Simulation summary

LAK on r²SCAN geometries predicts that an O atom (bonded to 3 Ga; 3.64 Å from the defect) at interstitial H (charge +1; as a hydroxyl; nearest metals Zn at 2.5 Å, Ga at 2.5 Å, In at 2.6 Å, In at 3.4 Å and In at 3.4 Å) in amorphous-phase InGaZnO4 (remark: such values missed their lab check; a learned potential made the glass) has a NQCC C_Q for ¹⁷O of 4.52 MHz.
LAK on r²SCAN geometries predicts that an O atom (bonded to 2 Ga and 1 Zn; 3.32 Å from the defect) at an O vacancy (charge 0; the missing O was bonded to 1 In and 2 Zn; nearest metals Zn at 1.6 Å, Zn at 1.7 Å, In at 1.9 Å, Zn at 3.0 Å and Zn at 3.0 Å) in amorphous phase of In-Ga-Zn-O with 1:3:6 cation stoichiometry (remark: such values missed their lab check; a learned potential made the glass) has a NQCC C_Q for ¹⁷O of 4.84 MHz.